Calculated properties

- InGaB2P3Sb (space group Cm, no. 8): DFT-LDA formation enthalpy 0.00 eV atom⁻¹
- Mg2CdZnTe4 (space group Amm2): r2SCAN+D3(BJ) formation enthalpy -0.76 eV atom⁻¹
- Ag2InAlS2Se2 (space group P1): r2SCAN meta-GGA formation enthalpy -0.70 eV atom⁻¹
- MgCoB (space group P4/nmm, no. 129): AM05 (remark: doubtful: it includes the strain energy of another functional's geometry) formation enthalpy -0.25 eV atom⁻¹
- TaRu3 (space group Pm-3m, no. 221): BLYP formation enthalpy -0.20 eV atom⁻¹
- Hf3Ge3N8 (space group R-3m): mBEEF formation enthalpy -0.76 eV atom⁻¹
- Sn3SSe2 (space group C2/c): r2SCAN meta-GGA formation enthalpy -0.41 eV atom⁻¹
- SrN3Cl (space group P2_1/m, no. 11): r2SCAN+D3(BJ) formation enthalpy -1.09 eV atom⁻¹
- BaSeI (space group Immm, no. 71): SevenNet-0 (machine-learned potential) formation enthalpy -1.71 eV atom⁻¹
- LaAgIn3 (space group I4mm, no. 107): r2SCAN+rVV10 formation enthalpy -0.48 eV atom⁻¹
- Mo5Pt (space group Cmmm, no. 65): HSE06 hybrid DFT (remark: doubtful: it includes the strain energy of another functional's geometry) formation enthalpy 0.07 eV atom⁻¹
- CoGe2 (space group Fm-3m): optB88-vdW formation enthalpy -0.11 eV atom⁻¹
- Ag2AlGaS4 (space group I-4, no. 82): DFT (PBEsol) formation enthalpy -0.64 eV atom⁻¹
- NbZnCu4 (space group F-43m): optB86b-vdW formation enthalpy 0.10 eV atom⁻¹
- Bi2STeF2 (space group P3m1, no. 156): r2SCAN+D3(BJ) formation enthalpy -1.29 eV atom⁻¹
- RbNaAg2Te2 (space group P-3m1, no. 164): optB88-vdW formation enthalpy -0.65 eV atom⁻¹
- LaLuPt2 (space group Amm2, no. 38): DFT (PBEsol) formation enthalpy -1.14 eV atom⁻¹
- MnFeZn4 (space group P4/mmm, no. 123): SevenNet-l3i5 (machine-learned potential) formation enthalpy 0.01 eV atom⁻¹
- spinel CuGa2O4 (space group Fd-3m): MACE-MPA-0 (machine-learned potential) formation enthalpy -1.58 eV atom⁻¹ [experiment: formation enthalpy -1228 kJ/mol (298 K)]
- V2CGe (space group R3m, no. 160): DFT (PBEsol) formation enthalpy -0.56 eV atom⁻¹
- Cd5MgS4Te2 (space group P3m1, no. 156): LAK (remark: doubtful: it includes the strain energy of another functional's geometry) formation enthalpy -0.89 eV atom⁻¹
- SnMoS3Te (space group P3m1): rev-vdW-DF2 formation enthalpy -0.48 eV atom⁻¹
- La3Zn3Si2Ge (space group R32, no. 155): r2SCAN+SOC formation enthalpy -0.74 eV atom⁻¹
- CsNa2P (space group Pmmn, no. 59): PET-OMAD-S (machine-learned potential) formation enthalpy -0.29 eV atom⁻¹
- BaPtInSn2 (space group Imm2, no. 44): SG4 formation enthalpy -0.71 eV atom⁻¹
- AgCuHgSnTe4 (space group I-4, no. 82): DFT (PBEsol) formation enthalpy -0.11 eV atom⁻¹
- NbTiN (space group P4/nmm, no. 129): HSE06 hybrid DFT formation enthalpy -0.93 eV atom⁻¹
- K4Na2AsP (space group P-6m2, no. 187): HSE06 hybrid DFT formation enthalpy -0.37 eV atom⁻¹
- monoclinic yttrium oxide: DFT-LDA (remark: doubtful: it includes the strain energy of another functional's geometry) formation enthalpy -3.97 eV atom⁻¹ [experiment: Y2O3 (cubic, Ia-3): formation enthalpy -455.4 kcal/mol, or -3.95 eV/atom (298 K)]
- Sr3SSe2 (space group P-3m1, no. 164): DFT (PBEsol) formation enthalpy -2.12 eV atom⁻¹
- MgIn2 (space group C2/c, no. 15): DFT (PBEsol) formation enthalpy -0.07 eV atom⁻¹
- Pb3CdSSe3 (space group R3m, no. 160): SevenNet-l3i5 (machine-learned potential) formation enthalpy -0.53 eV atom⁻¹